r²SCAN+rVV10 run on IrSbPS₄Br₃ (P1̄) finished: formation enthalpy = -0.47 eV atom⁻¹